When a Sc<sub>Ti</sub> center in Mg2 Pd9 Ti1 (space group P4/mmm, no. 123) (substituted fraction x = 1/4) is calculated with optPBE-vdW, the DOS within ~0.4 eV of E<sub>F</sub> is 0.862 states/eV per atom.
We ran r2SCAN+rVV10 on Cr1 S4 Se2 W2 (space group P3m1, no. 156) and found that its unit cell dimension a is 3.176 angstrom and its lattice constant c is 19.52 angstrom.
We ran DFT-PBEsol on Mg6 Pd1 Rh2 (space group P-3m1, no. 164) and found that its elastic stiffness constant C<sub>33</sub> is 158.3 GPa, its elastic stiffness constant C<sub>44</sub> is 34.57 GPa, its ν (Hill average) is 0.290, its isotropic aggregate V<sub>P</sub> is 5.141 km/s, its speed of sound (shear waves, polycrystal) is 2.797 km/s and its θ<sub>D</sub> from the mean sound velocity is 364.4 K.
We ran r2SCAN+SOC on a W<sub>Zr</sub> center in Mg1 Sc2 Zr1 (space group P4/mmm, no. 123) (substituted fraction x = 1/8) (remark: doubtful: it includes the strain energy of another functional's geometry) and found that its energy of substitution is 1.1 eV.
When the (0 1 0) surface of As4 Ca5 P4 (space group C2/m, no. 12) (d<sub>slab</sub> = 12.1 Å) is calculated with DFT-r2SCAN, the electron affinity χ is 2.3 eV.
We ran DFT-HSE06 on a film, in (11-20) orientation, of Bi1 I1 Sr2 (about 10 Å thick, orientation given in the ordered crystal's axes, with phosphorus in place of the outermost bismuth) and found that its calculated direct band gap is 1.615 eV.
We ran DFT-PBEsol on a Pb<sub>Sn</sub> center in Ag2 Hg1 La4 Sn1 (space group Pmmm, no. 47) (substituted fraction x = 1/4) and found that its energy of substitution is 0.4 eV.
We ran DFT-r2SCAN on a neutral C interstitial in Au8Al (space group C2/m) (27-atom cell) (remark: doubtful: the cells may differ in a second way, such as a distortion that only some of them made, so their differences needn't come from the stated change) and found that its DOS within ~0.4 eV of E<sub>F</sub> is 0.289 states/eV per atom.
When the (11-20) surface of Sb2 Sr1 Ti1 (space group R-3m, no. 166) (d<sub>slab</sub> = 4.1 Å) is calculated with DFT-HSE06 (remark: doubtful: this k-mesh is coarse for a metal), the VBM depth below vacuum is 4.4 eV.
When a neutral Li-on-Ir antisite in LiNbIrAl (space group F-43m) (32-atom cell) is calculated with PBEsol+DMFT, the long-time d-shell moment in the paramagnet (maximum over sites) is 0.171 Bohr magnetons and the largest instantaneous d-shell magnetic moment is 1.777 Bohr magnetons.
When the (1 0 0) surface of Pd1 Rh2 (space group I4/mmm, no. 139) (d<sub>slab</sub> = 6.7 Å) is calculated with DFT-HSE06, the work function is 4.7 eV.
When a Se<sub>O</sub> center (site 4 of 4) in Mg1 O4 Ti2 (space group R3m, no. 160) (substituted fraction x = 1/16) is calculated with DFT-HSE06 (remark: doubtful: the cells may differ in a second way, such as a distortion that only some of them made, so their differences needn't come from the stated change), the energy of substitution is 4.6 eV.